Formula & Space group & System & Functional & Remark & Relative energy vs. the P1 ordering with 32% heteroatomic pairs [meV atom⁻¹] \\
\hline
In2Ga2B4AsP7 & P1 & P1 ordered phase, 17% dissimilar pairs & r²SCAN & doubtful: a label or description may not fit the structure that was computed & 5.738 \\